Computed values

[DFT-PBEsol] HfZr4C2P3 (space group R-3m): ΔHf = -1.22 eV per atom
[PBE+U] orthorhombic Na2NiGaF7 (space group Imma): ΔHf = -2.85 eV per atom
[DFT-PBE] tetragonal BaPd2PSb (space group P4mm): ΔHf = -0.73 eV per atom
[PBE+U] rhombohedral FeNi6O8 (space group R-3m): ΔHf = -1.25 eV per atom
[DFT-PBEsol] cubic La2TiFeS6 (space group Fm-3m): ΔHf = -1.43 eV per atom
[MACE-MPA-0 (machine-learned potential)] cubic PtCuNi (space group F-43m): ΔHf = 0.36 eV per atom
[PBE+U] cubic EuOs4Pb12 (space group Im-3): ΔHf = 0.46 eV per atom
[DFT-PBEsol] monoclinic Ge7Si (space group Cm): ΔHf = 0.00 eV per atom
[PET-OMAD-S (machine-learned potential)] hexagonal RbK3Se2 (space group P6/mmm): ΔHf = -0.82 eV per atom
[DFT (r2SCAN)] monoclinic In3Al2Sb5 (space group C2): ΔHf = -0.25 eV per atom
[PET-MAD-S 1.6 (machine-learned potential)] SrZn2Si2 (space group Imm2): ΔHf = -0.27 eV per atom
[DFT-PBE] monoclinic In3AlAs4 (space group Cc): ΔHf = -0.29 eV per atom
[r2SCAN+rVV10] orthorhombic NbMoO4 (space group Pmn21) (remark: doubtful: it includes the strain energy of another functional's geometry): ΔHf = -2.47 eV per atom
[MACE-MPA-0 (machine-learned potential)] cubic perovskite SrTaO3 (space group Pm-3m): ΔHf = -3.02 eV per atom
[DFT-PBE] beta-AgBiSe2 (remark: doubtful: it includes the strain energy of another functional's geometry): ΔHf = -0.24 eV per atom; vs measured: AgBiSe2 (P-3m1): formation enthalpy -94.1 kJ/mol (298 K, EMF)
[SevenNet-0 (machine-learned potential)] CuIn2 (space group I4/mmm): ΔHf = 0.06 eV per atom
[DFT-PBEsol] Ba2SrTi3O9 (space group Pm): ΔHf = -3.24 eV per atom
[DFT-PBEsol] monoclinic ScB3O6 (space group C2) (remark: doubtful: it includes the strain energy of another functional's geometry): ΔHf = -2.74 eV per atom
[MACE-MPA-0+D3(BJ) (machine-learned potential)] orthorhombic MgAgPO4 (space group Cmcm): ΔHf = -2.19 eV per atom
[DFT-PBE] tetragonal CrTaN2 (space group P4/mmm), FM: ΔHf = -0.71 eV per atom
[DFT-PBE] orthorhombic In3Sb (space group Pmm2): ΔHf = 0.04 eV per atom
[DFT (LDA)] Pt2Ni2SiGe3 (space group Pm) (remark: doubtful: it includes the strain energy of another functional's geometry): ΔHf = -0.50 eV per atom
[MACE-MPA-0 (machine-learned potential)] tetragonal CdPdO2 (space group P4/mmm): ΔHf = -0.65 eV per atom
[DFT-PBE] trigonal Hf3NbFe8 (space group P3m1): ΔHf = -0.28 eV per atom
[DFT-PBEsol] monoclinic Ba2SnGeF12 (space group C2/m): ΔHf = -3.10 eV per atom
[DFT (LDA)] tetragonal Zn2Ge3Pb3O8 (space group P4mm) (remark: doubtful: it includes the strain energy of another functional's geometry): ΔHf = -1.23 eV per atom
[DFT-PBE] Au3CuSn4 (space group P-3m1): ΔHf = -0.16 eV per atom
[DFT-PBEsol] Pb3HfZr2S9 (space group P3m1): ΔHf = -1.04 eV per atom
[SevenNet-0 (machine-learned potential)] cubic SnO (space group Fm-3m) (remark: doubtful: it includes the strain energy of another functional's geometry): ΔHf = -0.85 eV per atom; vs measured: SnO (romarchite, P4/nmm): formation enthalpy -285.8 kJ/mol
[PET-OMAD-S (machine-learned potential)] HgTe (space group F-43m): ΔHf = -0.13 eV per atom; vs measured: formation enthalpy -7.6 kcal/mol (298 K)
[r2SCAN+rVV10] tetragonal LaBiAl2O6 (space group P42/mcm) (remark: doubtful: it includes the strain energy of another functional's geometry): ΔHf = -3.07 eV per atom
[DFT-PBEsol] orthorhombic Co2NiRh2CuAl6 (space group Pmm2): ΔHf = -0.71 eV per atom